Calculated properties

B3LYP-D4/C-PCM with no outer waters gives [Ir(C3H4N2)(OH)(H2O)4]2+ in water (octahedral, singlet, ligand bound by 1 ring N, protonated at ring N; ligand, in any protonation state: pyrazole) an O-H bond distance (most positive H) of 0.975 Å, a zero-point vibrational energy of 501.5 kJ/mol and a ligancy of Ir of 6.
B3LYP-D4/C-PCM with no outer waters gives Fe(C6H5O7)(OH)(H2O)2²⁻ (aq) (octahedral, quintet, ligand bound by 1 alcohol OH and 2 carboxyl O, protonated at coordinated alcohol O; ligand, in any protonation state: citrate) an O-H bond distance (most positive H) of 0.970 Å, a zero-point vibrational energy of 463.0 kJ/mol and a ligancy of Fe of 6.
B3LYP-D4/C-PCM with no outer waters gives aqueous [Co(C3H4N2)2(OH)(H2O)3]⁺ (octahedral, quartet, ligand bound by 2 ring N, protonated at ring N ×2; ligand, in any protonation state: pyrazole) an O-H bond distance (most positive H) of 0.971 Å, a zero-point vibrational energy of 606.6 kJ/mol and a ligancy of Co of 6.
B3LYP-D4/C-PCM with no outer waters gives the aqueous species Cd(HSO4)(H2O)5⁺ (octahedral, singlet, ligand bound by 1 sulfuryl O, protonated at sulfuryl O; ligand, in any protonation state: sulfate) an O-H bond distance (most positive H) of 0.973 Å, a zero-point vibrational energy of 393.9 kJ/mol and a ligancy of Cd of 6.
B3LYP-D4/C-PCM with no outer waters predicts that [Ca(C2H5O7P2)(H2O)6]- (solvent: water) (distorted capped trigonal prismatic, singlet, ligand bound by 1 phosphoryl O, protonated at alcohol O and phosphoryl O; ligand, in any protonation state: 1-hydroxyethane-1,1-diphosphonate) has an O-H bond distance (most positive H) of 0.970 Å, a zero-point vibrational energy of 629.2 kJ/mol and a ligancy of Ca of 7.
B3LYP-D4/C-PCM with no outer waters predicts that [WO2(C6H4NO2)(OH)2]- (solvent: water) (distorted octahedral, singlet, ligand bound by 1 carboxyl O and 1 ring N; ligand, in any protonation state: picolinate) has an O-H bond distance (most positive H) of 0.968 Å, a zero-point vibrational energy of 329.3 kJ/mol and a ligancy of W of 6.
B3LYP-D4/C-PCM with no outer waters gives Hf(C3H4O3)(OH)4²⁻ (aq) (distorted octahedral, singlet, ligand bound by 1 alcohol O and 1 carboxyl O; ligand, in any protonation state: L-lactate) an O-H bond distance (most positive H) of 0.967 Å, a zero-point vibrational energy of 313.2 kJ/mol and a ligancy of Hf of 6.
B3LYP-D4/C-PCM with no outer waters gives Sn(C6H5O7)(OH)3²⁻ (aq) (octahedral, singlet, ligand bound by 1 alcohol O and 2 carboxyl O, protonated at carboxyl O; ligand, in any protonation state: citrate) an O-H bond distance (most positive H) of 1.023 Å, a zero-point vibrational energy of 409.5 kJ/mol and a ligancy of Sn of 6.
B3LYP-D4/C-PCM with no outer waters predicts that [Mn(H3SiO4)(H2O)5]2+ in water (octahedral, quintet, ligand bound by 1 O, protonated at O ×3; ligand, in any protonation state: silicate) has an O-H bond distance (most positive H) of 0.975 Å, a zero-point vibrational energy of 454.0 kJ/mol and a ligancy of Mn of 6.
B3LYP-D4/C-PCM with no outer waters gives aqueous-phase [CuBr2(H2O)3] (five-coordinate square pyramid, doublet state) an O-H bond distance (most positive H) of 0.973 Å, a zero-point vibrational energy of 196.2 kJ/mol and a ligancy of Cu of 5.
B3LYP-D4/C-PCM with no outer waters predicts that the aqueous species Zr(C6H5O7)(H2O)5⁺ (square antiprismatic, singlet, ligand bound by 1 alcohol O and 2 carboxyl O, protonated at carboxyl O; ligand, in any protonation state: citrate) has an O-H bond distance (most positive H) of 0.971 Å, a zero-point vibrational energy of 637.4 kJ/mol and a ligancy of Zr of 8.
B3LYP-D4/C-PCM with no outer waters predicts that [Sr(C2O4)(OH)(H2O)5]- (solvent: water) (distorted dodecahedral, singlet, ligand bound by 2 carboxyl O; ligand, in any protonation state: oxalate) has an O-H bond distance (most positive H) of 0.970 Å, a zero-point vibrational energy of 400.3 kJ/mol and a ligancy of Sr of 8.
B3LYP-D4/C-PCM with no outer waters predicts that aqueous [Sc(C6H5O7)(H2O)4] (distorted pentagonal bipyramidal, singlet, ligand bound by 1 alcohol O and 2 carboxyl O, protonated at carboxyl O; ligand, in any protonation state: citrate) has an O-H bond distance (most positive H) of 0.971 Å, a zero-point vibrational energy of 565.9 kJ/mol and a ligancy of Sc of 7.
B3LYP-D4/C-PCM with no outer waters gives [Co(C2H7O7P2)(H2O)4]2+ in water (octahedral, singlet, ligand bound by 2 phosphoryl O, protonated at alcohol O and phosphoryl O ×3; ligand, in any protonation state: 1-hydroxyethane-1,1-diphosphonate) an O-H bond distance (most positive H) of 0.976 Å, a zero-point vibrational energy of 592.4 kJ/mol and a ligancy of Co of 6.
B3LYP-D4/C-PCM with no outer waters gives aqueous [Ru(C3H4N2)3(H2O)3]³⁺ (octahedral, doublet, ligand bound by 3 ring N, protonated at ring N ×3; ligand, in any protonation state: imidazole) an O-H bond distance (most positive H) of 0.973 Å, a zero-point vibrational energy of 789.6 kJ/mol and a ligancy of Ru of 6.
B3LYP-D4/C-PCM with no outer waters gives the aqueous species Mo(C4H4O6)(H2O)3⁺ (octahedral, quartet, ligand bound by 1 alcohol OH and 2 carboxyl O, protonated at alcohol O and coordinated alcohol O; ligand, in any protonation state: L-tartrate) an O-H bond distance (most positive H) of 0.974 Å, a zero-point vibrational energy of 438.6 kJ/mol and a ligancy of Mo of 6.